Calculated properties

Calculations on the H-Ti pair (Hᵢ–Ti_Hf) in hafnon (HfSiO₄) (charge 0, spin 1/2, about C1 symmetry, nucleus: Ti with 8 O at 2.03 to 2.33 Å, part of the defect and with the most spin) with DD-PBE0 on HSE06 geometries (remark: transition-metal guests' couplings missed their lab check; much of the isotropic part may be the PAW potential's error; the orbital term is left out, and may be large) yield an A_iso(⁴⁷Ti) of 47.0 MHz.
Calculations on the Zn-Al pair (Zn_In–Al_In) in cubic In₂O₃ (charge 0, spin 1/2, on the In site with 6 O at a mean 2.18 Å and the In site with 6 O at a mean 2.19 Å, about C1 symmetry, nucleus: In with 6 O at 2.12 to 2.24 Å, 2.24 Å from the atom with the most spin) with r²SCAN on HSE06 geometries (remark: a lower, rearranged state exists; the isotropic part lacks core polarization) yield a Fermi contact hyperfine parameter a of ¹¹⁵In of -99.4 MHz and an anisotropic ¹¹⁵In hyperfine interaction constant b (A∥ = a + 2b) of -2.75 MHz.
With DFT-r2SCAN, we obtain for near-interface N_O in an a-HfO₂/a-InGaZn₄O₇ stack (mixed Hf/Zn coordination (2 Hf, 1 Zn), 0.2 Å inside a-InGaZn₄O₇ from interface 2) (remark: one site in one model; a metastable level in HSE06; the glass itself may hold the carrier; the same calculation in HSE06 missed its lab check) a (+2/+1) charge transition level above the a-InGaZn₄O₇ VBM of 1.21 eV.
With DFT-HSE06, we obtain for the vacancy-Sn pair (V_Ga–Sn_Ga) in ZnGaInO₄ in P2/m, No. 10 (cation-ordered cell, M = 1 μB at charge +1, M = 2 μB at charge 0, metastable structure in charge state +1) (remark: may be a broken-symmetry spin state; one charge is never the lowest (negative U); the spin is unsure) a (+/0) level relative to the valence band maximum of 0.65 eV and a (+/0) level's depth below the conduction band minimum of 2.37 eV.
Calculations on a symmetric Σ7 (321)[-111] tilt grain boundary in RuAl (CsCl structure) decorated with Co on Al sites (with 3.0 solute atoms per square nanometre) with DFT (LDA) yield a magnetic moment of the Co impurity of 1.13 μB.
Calculations on the reaction Ru(cymene)* → Ru(cyclo[C(CH(CH3)2)CHCHC(CH2)CHCH])* + H* on Ru(0001) (cymene: p-cymene) with harmonic transition-state theory on rev-vdW-DF2 (remark: this method missed its lab check on barriers; an adsorbate's ring lies on the surface, and has nearly left its metal) yield a 300 °C reverse rate constant per site at unit coverages, log10(k/s⁻¹) of 1.2.
With LAK on r²SCAN geometries, we obtain for an O atom (bonded to 3 In and 1 Ga; 2.79 Å from the defect) at an O vacancy holding one H (charge +1; as H on metal; the missing O was bonded to 3 In and 1 Ga; nearest metals In at 2.0 Å, In at 2.4 Å, Ga at 2.5 Å, In at 2.6 Å and In at 2.8 Å) in amorphous In-Ga oxide (In:Ga = 3:1) (remark: such values missed their lab check; a learned potential made the glass; includes a lasting rearrangement of the glass; the sign means little, as η is near 1) a nuclear quadrupole coupling constant C_Q of ¹⁷O of 2.86 MHz.
Calculations on Bi on Y's site in cubic Y2O3 in Ia-3 (on the Y site with 6 O neighbours at a mean 2.28 Å, net spin 0 μB at charge -2 and 1 μB at charge -3, in a metastable form at charge -3) with DFT-r2SCAN (remark: one charge is never the lowest (negative U); one charge would lose its carrier to a band) yield a mass-weighted lattice relaxation ΔQ between the -2 and -3 charge states of 5.05 amu^½ Å and a ΔR_max between charge states -2 and -3 of 0.41 Å.